Calculated properties

We ran rev-vdW-DF2 on Cl-precovered Ru(0001) (6.9 Cl per nm²) with adsorbed H2 (slab cell with a surface area of 1.02 nm²) (remark: this method missed its lab check on clean surfaces; it may split as it lands; it binds differently on the clean surface) and found that its coverage-induced change in adsorption energy from the clean surface (positive if weaker) is 0.47 eV.

When Ge on Si's site next to interstitial O in α-quartz SiO2 [P3221] (charge 0, atom: O with 1 O at 1.48 Å and 1 Ge at 1.77 Å, bonded to the defect's own O) is calculated with HSE06 ΔSCF on r²SCAN geometries (remark: such values missed their lab check), the O 1s core-level shift relative to the perfect crystal is 0.97 eV.